First-principles data

Ge3As2P [C2/m], CB electrons by r2SCAN + SOC (remark: The undoped crystal's own electrons and holes change the coefficient by 10 μV/K or more up to 10¹⁸ per cm³ at 600 K and up to 10¹⁹ at 900 K, and the second set's often at heavier doping and lower temperature too. Those values hang on the gap, and on giving electrons and holes the same relaxation time. r2SCAN usually makes a gap too narrow. HSE06 gives these bands a gap of 0.98 eV) -> Seebeck coefficient at 600 K and a carrier concentration of 1e+18 cm⁻³ -607 uV/K, Seebeck coefficient at 600 K and a carrier concentration of 1e+19 cm⁻³ -426 uV/K, Seebeck coefficient at 600 K and a carrier concentration of 1e+20 cm⁻³ -240 uV/K, Seebeck coefficient at 600 K and a carrier concentration of 1e+21 cm⁻³ -99 uV/K
AgZnGaTe3 [Cm], CB electrons by r2SCAN + SOC (remark: The undoped crystal's own electrons and holes change the coefficient by 10 μV/K or more up to 10¹⁸ per cm³ at 600 K and up to 10¹⁹ at 900 K, and the second set's often at heavier doping and lower temperature too. Those values hang on the gap, and on giving electrons and holes the same relaxation time. r2SCAN usually makes a gap too narrow. HSE06 gives these bands a gap of 0.83 eV) -> Seebeck coefficient at 600 K and a carrier concentration of 1e+18 cm⁻³ -392 uV/K, Seebeck coefficient at 600 K and a carrier concentration of 1e+19 cm⁻³ -252 uV/K, Seebeck coefficient at 600 K and a carrier concentration of 1e+20 cm⁻³ -131 uV/K
KHgSb [P63/mmc], hole carriers by HSE06 + SOC -> Seebeck coefficient at 600 K and a carrier concentration of 1e+18 cm⁻³ -98 uV/K, Seebeck coefficient at 600 K and a carrier concentration of 1e+19 cm⁻³ 278 uV/K, Seebeck coefficient at 600 K and a carrier concentration of 1e+20 cm⁻³ 196 uV/K, Seebeck coefficient at 600 K and a carrier concentration of 1e+21 cm⁻³ 51 uV/K
BaSi2B2O8 [Pnma], electrons by r2SCAN + SOC -> Seebeck coefficient at 600 K and a carrier concentration of 1e+18 cm⁻³ -501 uV/K, Seebeck coefficient at 600 K and a carrier concentration of 1e+19 cm⁻³ -306 uV/K, Seebeck coefficient at 600 K and a carrier concentration of 1e+20 cm⁻³ -130 uV/K
SnSiF6 [Fm-3m], hole carriers by HSE06 + SOC -> Seebeck coefficient at 600 K and a carrier concentration of 1e+18 cm⁻³ 807 uV/K, Seebeck coefficient at 600 K and a carrier concentration of 1e+19 cm⁻³ 609 uV/K, Seebeck coefficient at 600 K and a carrier concentration of 1e+20 cm⁻³ 410 uV/K, Seebeck coefficient at 600 K and a carrier concentration of 1e+21 cm⁻³ 208 uV/K
Li3PrBi2 [P-3m1], hole carriers by HSE -> Seebeck coefficient at 600 K and a carrier concentration of 1e+18 cm⁻³ -4 uV/K, Seebeck coefficient at 600 K and a carrier concentration of 1e+19 cm⁻³ 17 uV/K, Seebeck coefficient at 600 K and a carrier concentration of 1e+20 cm⁻³ 84 uV/K
In6MoO12 [R-3], CB electrons by r2SCAN + SOC -> Seebeck coefficient at 600 K and a carrier concentration of 1e+18 cm⁻³ -781 uV/K, Seebeck coefficient at 600 K and a carrier concentration of 1e+19 cm⁻³ -582 uV/K, Seebeck coefficient at 600 K and a carrier concentration of 1e+20 cm⁻³ -384 uV/K, Seebeck coefficient at 600 K and a carrier concentration of 1e+21 cm⁻³ -184 uV/K
Hg(OH)F [P212121], CB electrons by r2SCAN + SOC -> Seebeck coefficient at 600 K and a carrier concentration of 1e+18 cm⁻³ -519 uV/K, Seebeck coefficient at 600 K and a carrier concentration of 1e+19 cm⁻³ -322 uV/K, Seebeck coefficient at 600 K and a carrier concentration of 1e+20 cm⁻³ -142 uV/K
Ca(OH)2 [C2/c], electrons by HSE06 + SOC -> Seebeck coefficient at 600 K and a carrier concentration of 1e+18 cm⁻³ -490 uV/K, Seebeck coefficient at 600 K and a carrier concentration of 1e+19 cm⁻³ -295 uV/K, Seebeck coefficient at 600 K and a carrier concentration of 1e+20 cm⁻³ -122 uV/K
Al(SO4)F [C2/c], CB electrons by r2SCAN + SOC -> Seebeck coefficient at 600 K and a carrier concentration of 1e+18 cm⁻³ -503 uV/K, Seebeck coefficient at 600 K and a carrier concentration of 1e+19 cm⁻³ -307 uV/K, Seebeck coefficient at 600 K and a carrier concentration of 1e+20 cm⁻³ -131 uV/K
AlGeTe3 [P-31m], CB electrons by r2SCAN + SOC (remark: The undoped crystal's own electrons and holes change the coefficient by 10 μV/K or more up to 10¹⁸ per cm³ at 900 K, and the second set's often at heavier doping and lower temperature too. Those values hang on the gap, and on giving electrons and holes the same relaxation time. r2SCAN usually makes a gap too narrow. HSE06 gives these bands a gap of 1.39 eV) -> Seebeck coefficient at 600 K and a carrier concentration of 1e+18 cm⁻³ -658 uV/K, Seebeck coefficient at 600 K and a carrier concentration of 1e+19 cm⁻³ -461 uV/K, Seebeck coefficient at 600 K and a carrier concentration of 1e+20 cm⁻³ -274 uV/K, Seebeck coefficient at 600 K and a carrier concentration of 1e+21 cm⁻³ -111 uV/K
RhSnSbO6 [P42nm], electrons by HSE06 + SOC -> Seebeck coefficient at 600 K and a carrier concentration of 1e+18 cm⁻³ -460 uV/K, Seebeck coefficient at 600 K and a carrier concentration of 1e+19 cm⁻³ -270 uV/K, Seebeck coefficient at 600 K and a carrier concentration of 1e+20 cm⁻³ -131 uV/K, Seebeck coefficient at 600 K and a carrier concentration of 1e+21 cm⁻³ -70 uV/K
Cs2LiAsO4 [Cmc21], hole carriers by r2SCAN + SOC (remark: The holes are so heavy that they may hop rather than move in bands, which the calculation assumes) -> Seebeck coefficient at 600 K and a carrier concentration of 1e+18 cm⁻³ 827 uV/K, Seebeck coefficient at 600 K and a carrier concentration of 1e+19 cm⁻³ 628 uV/K, Seebeck coefficient at 600 K and a carrier concentration of 1e+20 cm⁻³ 430 uV/K, Seebeck coefficient at 600 K and a carrier concentration of 1e+21 cm⁻³ 233 uV/K
BaSrOTe [P4/nmm], holes by r2SCAN + SOC -> Seebeck coefficient at 600 K and a carrier concentration of 1e+18 cm⁻³ 712 uV/K, Seebeck coefficient at 600 K and a carrier concentration of 1e+19 cm⁻³ 514 uV/K, Seebeck coefficient at 600 K and a carrier concentration of 1e+20 cm⁻³ 319 uV/K, Seebeck coefficient at 600 K and a carrier concentration of 1e+21 cm⁻³ 140 uV/K
Rh2Se3 [Pbcn], holes by r2SCAN + SOC (remark: The undoped crystal's own electrons and holes change the coefficient by 10 μV/K or more up to 10²⁰ per cm³ at 300 K, up to 10²⁰ at 600 K and up to 10²¹ at 900 K, and the second set's often at heavier doping and lower temperature too. Those values, of which some even have their sign reversed, hang on the overlap, and on giving electrons and holes the same relaxation time. r2SCAN can close a real gap. HSE06 gives these bands a gap of 0.20 eV) -> Seebeck coefficient at 600 K and a carrier concentration of 1e+18 cm⁻³ -8 uV/K, Seebeck coefficient at 600 K and a carrier concentration of 1e+19 cm⁻³ -6 uV/K, Seebeck coefficient at 600 K and a carrier concentration of 1e+20 cm⁻³ 16 uV/K, Seebeck coefficient at 600 K and a carrier concentration of 1e+21 cm⁻³ 90 uV/K
tetragonal NaAlH4, CB electrons by HSE06 + SOC -> Seebeck coefficient at 600 K and a carrier concentration of 1e+18 cm⁻³ -656 uV/K, Seebeck coefficient at 600 K and a carrier concentration of 1e+19 cm⁻³ -460 uV/K, Seebeck coefficient at 600 K and a carrier concentration of 1e+20 cm⁻³ -279 uV/K, Seebeck coefficient at 600 K and a carrier concentration of 1e+21 cm⁻³ -137 uV/K
BaZnPb [P63/mmc], CB electrons by r2SCAN + SOC (remark: The undoped crystal's own electrons and holes change the coefficient by 10 μV/K or more up to 10²¹ per cm³ at 300 K, up to 10²¹ at 600 K and up to 10²¹ at 900 K, and the second set's often at heavier doping and lower temperature too. Those values hang on the overlap, and on giving electrons and holes the same relaxation time. r2SCAN can close a real gap. HSE06 gives these bands no gap) -> Seebeck coefficient at 600 K and a carrier concentration of 1e+18 cm⁻³ -47 uV/K, Seebeck coefficient at 600 K and a carrier concentration of 1e+19 cm⁻³ -47 uV/K, Seebeck coefficient at 600 K and a carrier concentration of 1e+20 cm⁻³ -53 uV/K, Seebeck coefficient at 600 K and a carrier concentration of 1e+21 cm⁻³ -67 uV/K
MgHgSn2As4 [I-4], CB electrons by r2SCAN + SOC (remark: The undoped crystal's own electrons and holes change the coefficient by 10 μV/K or more up to 10¹⁸ per cm³ at 600 K and up to 10¹⁸ at 900 K, and the second set's often at heavier doping and lower temperature too. Those values hang on the gap, and on giving electrons and holes the same relaxation time. r2SCAN usually makes a gap too narrow. HSE06 gives these bands a gap of 0.41 eV) -> Seebeck coefficient at 600 K and a carrier concentration of 1e+18 cm⁻³ -111 uV/K, Seebeck coefficient at 600 K and a carrier concentration of 1e+19 cm⁻³ -72 uV/K
BaS2 [C2/c], hole carriers by HSE06 + SOC -> Seebeck coefficient at 600 K and a carrier concentration of 1e+18 cm⁻³ 757 uV/K, Seebeck coefficient at 600 K and a carrier concentration of 1e+19 cm⁻³ 559 uV/K, Seebeck coefficient at 600 K and a carrier concentration of 1e+20 cm⁻³ 362 uV/K, Seebeck coefficient at 600 K and a carrier concentration of 1e+21 cm⁻³ 174 uV/K
CuZn2AlS4 [I-42m], CB electrons by r2SCAN + SOC -> Seebeck coefficient at 600 K and a carrier concentration of 1e+18 cm⁻³ -392 uV/K, Seebeck coefficient at 600 K and a carrier concentration of 1e+19 cm⁻³ -203 uV/K, Seebeck coefficient at 600 K and a carrier concentration of 1e+20 cm⁻³ -68 uV/K
YScN2 [P4/mmm], hole carriers by r2SCAN + SOC (remark: The undoped crystal's own electrons and holes change the coefficient by 10 μV/K or more up to 10¹⁹ per cm³ at 600 K and up to 10¹⁹ at 900 K, and the second set's often at heavier doping and lower temperature too. Those values, of which some even have their sign reversed, hang on the gap, and on giving electrons and holes the same relaxation time. r2SCAN usually makes a gap too narrow. HSE06 gives these bands a gap of 0.97 eV) -> Seebeck coefficient at 600 K and a carrier concentration of 1e+18 cm⁻³ 55 uV/K, Seebeck coefficient at 600 K and a carrier concentration of 1e+19 cm⁻³ 383 uV/K, Seebeck coefficient at 600 K and a carrier concentration of 1e+20 cm⁻³ 222 uV/K, Seebeck coefficient at 600 K and a carrier concentration of 1e+21 cm⁻³ 88 uV/K
Ba2SiSe4 [P21/m], CB electrons by HSE06 + SOC -> Seebeck coefficient at 600 K and a carrier concentration of 1e+18 cm⁻³ -625 uV/K, Seebeck coefficient at 600 K and a carrier concentration of 1e+19 cm⁻³ -427 uV/K, Seebeck coefficient at 600 K and a carrier concentration of 1e+20 cm⁻³ -233 uV/K, Seebeck coefficient at 600 K and a carrier concentration of 1e+21 cm⁻³ -83 uV/K
SrCaSi [Pnma], hole carriers by r2SCAN + SOC (remark: The undoped crystal's own electrons and holes change the coefficient by 10 μV/K or more up to 10¹⁸ per cm³ at 600 K and up to 10¹⁹ at 900 K, and the second set's often at heavier doping and lower temperature too. Those values, of which some even have their sign reversed, hang on the gap, and on giving electrons and holes the same relaxation time. r2SCAN usually makes a gap too narrow. HSE06 gives these bands a gap of 0.86 eV) -> Seebeck coefficient at 600 K and a carrier concentration of 1e+18 cm⁻³ 633 uV/K, Seebeck coefficient at 600 K and a carrier concentration of 1e+19 cm⁻³ 473 uV/K, Seebeck coefficient at 600 K and a carrier concentration of 1e+20 cm⁻³ 278 uV/K, Seebeck coefficient at 600 K and a carrier concentration of 1e+21 cm⁻³ 108 uV/K
Ag2BeSiSe4 [I-4], CB electrons by r2SCAN + SOC -> Seebeck coefficient at 600 K and a carrier concentration of 1e+18 cm⁻³ -363 uV/K, Seebeck coefficient at 600 K and a carrier concentration of 1e+19 cm⁻³ -179 uV/K, Seebeck coefficient at 600 K and a carrier concentration of 1e+20 cm⁻³ -64 uV/K
CaGe3S4 [Cmcm], CB electrons by HSE06 + SOC -> Seebeck coefficient at 600 K and a carrier concentration of 1e+18 cm⁻³ -536 uV/K, Seebeck coefficient at 600 K and a carrier concentration of 1e+19 cm⁻³ -344 uV/K, Seebeck coefficient at 600 K and a carrier concentration of 1e+20 cm⁻³ -194 uV/K, Seebeck coefficient at 600 K and a carrier concentration of 1e+21 cm⁻³ -102 uV/K
Ba7In2Se6F8 [C2/m], hole carriers by HSE06 + SOC -> Seebeck coefficient at 600 K and a carrier concentration of 1e+18 cm⁻³ 627 uV/K, Seebeck coefficient at 600 K and a carrier concentration of 1e+19 cm⁻³ 430 uV/K, Seebeck coefficient at 600 K and a carrier concentration of 1e+20 cm⁻³ 236 uV/K, Seebeck coefficient at 600 K and a carrier concentration of 1e+21 cm⁻³ 94 uV/K
Ca2TeO5 [C2/c], hole carriers by r2SCAN + SOC -> Seebeck coefficient at 600 K and a carrier concentration of 1e+18 cm⁻³ 704 uV/K, Seebeck coefficient at 600 K and a carrier concentration of 1e+19 cm⁻³ 506 uV/K, Seebeck coefficient at 600 K and a carrier concentration of 1e+20 cm⁻³ 311 uV/K, Seebeck coefficient at 600 K and a carrier concentration of 1e+21 cm⁻³ 138 uV/K
3R-MoSeS [R3m], electrons by HSE06 + SOC -> Seebeck coefficient at 600 K and a carrier concentration of 1e+18 cm⁻³ -721 uV/K, Seebeck coefficient at 600 K and a carrier concentration of 1e+19 cm⁻³ -523 uV/K, Seebeck coefficient at 600 K and a carrier concentration of 1e+20 cm⁻³ -327 uV/K, Seebeck coefficient at 600 K and a carrier concentration of 1e+21 cm⁻³ -146 uV/K
C8H6CdClN3O3S [P21], hole carriers by r2SCAN + SOC -> Seebeck coefficient at 600 K and a carrier concentration of 1e+18 cm⁻³ 723 uV/K, Seebeck coefficient at 600 K and a carrier concentration of 1e+19 cm⁻³ 524 uV/K, Seebeck coefficient at 600 K and a carrier concentration of 1e+20 cm⁻³ 326 uV/K, Seebeck coefficient at 600 K and a carrier concentration of 1e+21 cm⁻³ 126 uV/K
SrB12H12 [P31c], hole carriers by r2SCAN + SOC (remark: The holes are so heavy that they may hop rather than move in bands, which the calculation assumes) -> Seebeck coefficient at 600 K and a carrier concentration of 1e+18 cm⁻³ 840 uV/K, Seebeck coefficient at 600 K and a carrier concentration of 1e+19 cm⁻³ 642 uV/K, Seebeck coefficient at 600 K and a carrier concentration of 1e+20 cm⁻³ 443 uV/K, Seebeck coefficient at 600 K and a carrier concentration of 1e+21 cm⁻³ 243 uV/K
BaGa2O4 [Ama2], hole carriers by r2SCAN + SOC -> Seebeck coefficient at 600 K and a carrier concentration of 1e+18 cm⁻³ 801 uV/K, Seebeck coefficient at 600 K and a carrier concentration of 1e+19 cm⁻³ 602 uV/K, Seebeck coefficient at 600 K and a carrier concentration of 1e+20 cm⁻³ 405 uV/K, Seebeck coefficient at 600 K and a carrier concentration of 1e+21 cm⁻³ 213 uV/K
Pb2As3O6Br [P21/m], CB electrons by HSE06 + SOC -> Seebeck coefficient at 600 K and a carrier concentration of 1e+18 cm⁻³ -675 uV/K, Seebeck coefficient at 600 K and a carrier concentration of 1e+19 cm⁻³ -477 uV/K, Seebeck coefficient at 600 K and a carrier concentration of 1e+20 cm⁻³ -282 uV/K, Seebeck coefficient at 600 K and a carrier concentration of 1e+21 cm⁻³ -107 uV/K